formula & symmetry & system & functional & remark & result & expt. \\
\hline
titanium vanadium oxide (TiVO4) & Cmmm & biaxial ε∥ = -1.6%, (100) plane & PBEsol & - & net magnetic moment μ 0.17 μB/atom & - \\
W-Mo compound WMo3 & Cmmm & under uniaxial strain of -1.5% in the [010] direction & PBEsol & - & volume per atom 15.4 Å³/atom & - \\
Y-Ag compound YAg2 & I4/mmm & - & PBE & without LO-TO splitting & highest-frequency Γ mode without LO–TO splitting 164 cm-1 & - \\
AlB3As4 & Pmm2 & - & HSE06@PBE & - & calculated VBM–CBM gap 0.65 eV & - \\
B2 RhTi & - & - & revTPSS & - & enthalpy of formation -0.71 eV atom⁻¹ & RhTi (phase not stated): formation enthalpy -143 kJ/mol (calorimetry at 1400 K, high-temperature mixing calorimetry) \\
magnesium zinc oxide (MgZnO2) & P4/mmm & under uniaxial strain of -1.5% in the [110] direction & PBEsol & - & volume per atom 9.5 Å³/atom & - \\
lithium aluminum carbide (LiAlC) & P63/mmc & - & HSE06 & - & calculated VBM–CBM gap 2.53 eV & - \\
In5ScN6 & Cm & - & GFN1-xTB (tight binding) & - & Hill shear modulus 30.41 GPa; Young's modulus E in the Hill approximation 80.44 GPa & - \\
hafnium tin oxide (HfSnO4) & Cmmm & - & LDA & - & effective mass of electrons 0.33 m_e & - \\
Fe5Co2PdNi2 & P4/mmm & at 6 GPa & r²SCAN & - & DOS near EF (about ±0.2 eV) 0.939 states/eV per atom; spin polarization ratio near the Fermi energy -71.82 %; highest spin magnetic moment among all atomic sites 3.154 Bohr magnetons & - \\
Re3WS3Se5 & Pm & - & PET-MAD-S 1.6 (machine-learned potential) & doubtful: it includes the strain energy of another functional's geometry & enthalpy of formation -0.38 eV atom⁻¹ & - \\
GdYO2 & R3m & +2% biaxial strain in the (0001) plane & PBE & - & lattice parameter a 3.852 Å; unit-cell edge length c 18.24 Å; density ρ 5.912 g/cm³; average distance from each atom to its closest neighbor 2.300 Å; shortest Gd–neighbor distance in the first coordination shell 2.361 Å; maximum first-shell bond length around gadolinium 2.377 Å & - \\